First-principles data

| Crystal | Case | Method | Remark | Result |
|---|---|---|---|---|
| polar orthorhombic (Pca21) HfO2 with Ba on 6.25% of the cation sites and W on 6.25% of the cation sites | stress-free, one quasi-random Hf28Ba2W2O64 cell | DFT-PBEsol | - | mean static permittivity (at fixed strain) 27.2; static permittivity along the long axis a (at fixed strain) 23.3; static permittivity along b (at fixed strain) 31.4; static permittivity along the polar axis c (at fixed strain) 27.0 |
| coherent, periodic multilayer of rock-salt-type SrO and BaO with layers parallel to (111) | 3/1 cation-plane sequence, zero-stress R-3m monodomain, pseudocubic convention a ≤ b ≤ c, fixed-strain response at 0 K | DFT (LDA) | not checked against measurements | mean static permittivity 25.5; static permittivity normal to the layers 24.0; static permittivity along a 25.5; static permittivity along b 25.5; static permittivity along c 25.5 |
| orthorhombic Pca2_1 ZrO2 with Y and Gd on 3.12% and 3.12% of the cation sites and compensating V_O on 1.56% of the O sites | fully relaxed, single Zr30YGdO63 SQS | hybrid DFT (HSE06) | - | mean static permittivity (at fixed strain) 25.1; static permittivity along the long axis a (at fixed strain) 21.0; static permittivity along b (at fixed strain) 26.4; static permittivity along the polar axis c (at fixed strain) 28.0 |
| 8-formula-unit BaTiO3 perovskite supercell with 1 In substituted for Ti and 1 F for O | stress-free P1 cell, most stable ordering found, pseudocubic frame with a ≤ b ≤ c, single-domain state at 0 K, strain held fixed | DFT (LDA) | the same calculation in r2SCAN+rVV10 missed its lab check; the cell is polar, so this may be a frozen ferroelectric's response | mean static permittivity 52.9; static permittivity along a 74.2; static permittivity along b 43.0; static permittivity along c 41.6 |
| tetragonal (P42/nmc) Hf0.5Zr0.5O2 with Li on 6.25% of the cation sites and compensating vacancies on 4.69% of the O sites | stress-free, one quasi-random Hf15Zr15Li2O61 cell | r²SCAN+rVV10 | this method missed its lab check; the tetragonal cell is distorted, and is tetragonal only on average; the cell is held, and may deform if free; nearer to cubic than to tetragonal | mean static permittivity (at fixed strain) 36.7; lowest principal static permittivity (at fixed strain) 30.3; middle principal static permittivity (at fixed strain) 34.7; highest principal static permittivity (at fixed strain) 45.0 |
| cell of 16 CaO formula units in the NaCl structure with 8 Be substituting for Ca | single SQS cell clamped at its stress-free shape and volume, P1 space group, pseudocubic setting with a ≤ b ≤ c, one domain, T = 0 K | DFT (LDA) | the same calculation in r2SCAN+rVV10 missed its lab check; the rock-salt cell is probably only metastable; the rock-salt cell is partly reconstructed | mean static permittivity 10.1; static permittivity along a 8.81; static permittivity along b 9.71; static permittivity along c 11.7 |
| TiO2 in the rutile structure with Ti partially replaced by Dy and Ta (1 and 1, respectively, in 16 formula units) | most stable arrangement identified, unstressed, Cm (No. 8), ideal rutile frame with a ≤ b, mechanically clamped monodomain at 0 K | r²SCAN+rVV10 with PBEsol's Born charges and ε∞ | this method missed its lab check; the rutile cell can't hold a distortion that may lower it; a very soft mode makes the permittivity uncertain along one axis; functionals disagree on how polar it is; the cell is polar, so this may be a frozen ferroelectric's response; undoped rutile TiO2 comes out much too soft | mean static permittivity 375; static permittivity along a 402; static permittivity along b 402; static permittivity along c 322 |
| rutile-phase TiO2 in which, per 12 formula units, P occupies 4 of the Ti sites and 1 Ti site is left empty | lowest-energy arrangement identified, unstressed, C2, a ≤ b in the ideal rutile setting, single-domain constant-strain response at 0 K | DFT-PBEsol | the same calculation in r2SCAN+rVV10 missed its lab check; the rutile cell is partly reconstructed; undoped rutile TiO2 comes out much too soft | mean static permittivity 22.4; static permittivity along a 21.5; static permittivity along b 22.7; static permittivity along c 23.2 |
| (Ga, P) co-doped monoclinic Hf0.5Zr0.5O2 (P21/c) with 6.25% Ga and 6.25% P on the cation sites | fully relaxed, single Hf14Zr14Ga2P2O64 SQS | r²SCAN+rVV10 | - | mean static permittivity (at fixed strain) 19.9; lowest principal static permittivity (at fixed strain) 16.0; middle principal static permittivity (at fixed strain) 20.5; highest principal static permittivity (at fixed strain) 23.2 |
| m-Hf0.5Zr0.5O2 (space group P21/c) with substitutional Gd at 6.25% and Ge at 3.12% of cation sites plus charge-compensating vacancies at 1.56% of O sites | fully relaxed, single Zr15Hf14Gd2GeO63 SQS | DFT (LDA) | - | mean static permittivity (at fixed strain) 18.3; lowest principal static permittivity (at fixed strain) 15.2; middle principal static permittivity (at fixed strain) 19.0; highest principal static permittivity (at fixed strain) 20.6 |
| TiO2/GeO2 superlattice (anatase structure, (100) orientation) | 3 and 1 cation planes in turn, stress-free, space group Pmma, the ideal anatase cell's axes, single domain at 0 K and fixed strain | DFT-PBEsol | the same calculation in r2SCAN+rVV10 missed its lab check | mean static permittivity 32.9; static permittivity normal to the layers 34.3; static permittivity along a 34.3; static permittivity along b 42.6; static permittivity along c 21.7 |
| (Y, W) co-doped monoclinic ZrO2 (P21/c) with 6.25% Y and 3.12% W on the cation sites | fully relaxed, single Zr29Y2WO64 SQS | DFT-PBEsol | - | mean static permittivity (at fixed strain) 21.2; lowest principal static permittivity (at fixed strain) 17.1; middle principal static permittivity (at fixed strain) 22.1; highest principal static permittivity (at fixed strain) 24.3 |